| compound | symmetry | system | functional | remark | result | lab value |
|---|---|---|---|---|---|---|
| sulphur trioxide (SO3) | P21/c | Nb-on-S substitution (Nb_S), 1 in 8 | DD-RSH-CAM | doubtful | calculated largest E_g near the Fermi energy 7.099 eV | - |
| perovskite calcium titanium oxide | Pnma | Ta-on-Ti substitution (Ta_Ti), 12.5% Ta | r2SCAN | doubtful | total spin moment per cell 0.422 Bohr magnetons; maximum spin magnetic moment on a single atom 0.066 Bohr magnetons | - |
| KSnH | P21/m | (010) slab, 9.2 Å film | r2SCAN | - | E_vac − E_VBM 3.14 eV | - |
| Ba2HgAsSb | P21/m | (010) slab, 4.7 Å film | optB88-vdW | - | calculated VBM–CBM gap 1.10 eV | - |
| marcasite iron(II) disulfide | - | - | MACE-MPA-0 (machine-learned potential) | - | formation energy from the elements -0.53 eV atom⁻¹ | formation enthalpy -169.5 kJ/mol (marcasite, 298.15 K) |
| BaCaZnSb2 | Cmc21 | neutral Zn-on-Ca antisite (Zn_Ca), 30-atom cell | HSE06 | - | calculated largest E_g near the Fermi energy 0.523 eV; calculated electronic gap between occupied and empty levels 0.523 eV | - |
| Ti5GeSi2 | Fmmm | Sn substituting for Si, 1 in 8 | r2SCAN-L | - | electronic density of states near the Fermi level (within about 0.4 eV) 1.026 states/eV per atom | - |
| GaAl2As3 | Pmn21 | (100) surface, 8.0 Å film | r2SCAN | - | calculated VBM–CBM gap 1.46 eV | - |
| Hf3TiIn | Cmcm | - | MACE-MPA-0 (machine-learned potential) | - | bulk elastic modulus 112 GPa | - |
| GdNiO3 | R-3c | N substituting for O, 16.7% N | PBEsol+DMFT | - | largest local d moment surviving at long times in the paramagnet 0.334 Bohr magnetons; maximum instantaneous local moment of a d shell 1.280 Bohr magnetons | - |
| Ni2P2O7 | C2/m | (110) surface, 14.9 Å film | PBEsol | not the ground state | surface energy γ 0.48 J/m^2 | - |
| Mo2SeS3 | Pm | sheet, 2 layers | HSE06+D3 | doubtful | E_vac − E_VBM 6.21 eV | - |
| CsVCl6 | F-43m | (110) slab, 17.7 Å film | HISS | - | conduction band minimum below the vacuum level 6.04 eV | - |
| TiNbNi | Ima2 | neutral Ni vacancy (V_Ni), 24-atom cell | SG4 | - | electronic density of states near the Fermi level (within about 0.4 eV) 1.184 states/eV per atom | - |
| NaBa2Ni3O6 | Fmmm | neutral interstitial Na (Na_i), 24-atom cell | r2SCAN | - | total spin moment per cell 1 Bohr magnetons; maximum spin magnetic moment on a single atom 0.324 Bohr magnetons | - |
| Ba2Ti2PN3 | Imma | - | MACE-MPA-0 (machine-learned potential) | - | polycrystalline shear modulus in the Voigt-Reuss-Hill approximation 36.89 GPa; Young's modulus E in the Hill approximation 94.31 GPa; highest zone-center phonon frequency of the computed cell 725.1 cm^-1; Hill-averaged Poisson ratio 0.278; longitudinal wave speed c_L in a polycrystal 4.920 km/s; polycrystalline transverse sound velocity 2.728 km/s | - |
| CuGaSn2O6 | R3 | Pb-on-Ga substitution (Pb_Ga), 1 in 4 | PBEsol | - | electronic density of states near the Fermi level (within about 0.4 eV) 0.605 states/eV per atom | - |
| Cu3NiTe3Se | R3m | - | LDA | - | electronic density of states near the Fermi level (within about 0.4 eV) 0.732 states/eV per atom | - |
| SrPd2Sb | Pnma | (100) slab, 11.6 Å film | r2SCAN | - | calculated VBM–CBM gap 0.00 eV | - |
| In4Ga2Te3Se3 | Cm | Sb-on-Te substitution (Sb_Te) (next to 2 Ga and 1 In), 1 in 9 | mTASK | - | calculated largest E_g near the Fermi energy 1.143 eV; calculated electronic gap between occupied and empty levels 0.000 eV | - |
| SnMoSe4 | Cm | sheet, 2 layers | r2SCAN+rVV10 | - | vacuum work function 5.58 eV | - |
| YScPd2 | Fm-3m | neutral Pd-on-Y antisite, 32-atom cell, from the pure elements | HSE06 | doubtful: it includes the strain energy of another functional's geometry | formation enthalpy 0.55 eV | - |
| Hf2CrIn | P4/mmm | neutral Cr vacancy (V_Cr), 32-atom cell | TASK | - | electronic density of states near the Fermi level (within about 0.4 eV) 0.586 states/eV per atom | - |
| BeZnTe2 | Cm | (010) slab, 8.2 Å film | HSE06 | - | nearest-neighbor distance averaged over all atoms 2.456 Å; distance between the top and bottom atomic planes of the slab 6.789 Å; minimum distance between any two atoms 2.371 Å | - |